First-principles data

NbMo₃Se₆Te₂ (No. 156) | r2SCAN+D3(BJ) | lattice constant a: 3.398 Å | unit-cell parameter c: 26.40 Å | mass density: 6.980 g cm⁻³ | mean nearest-neighbour (NN) spacing: 2.579 Å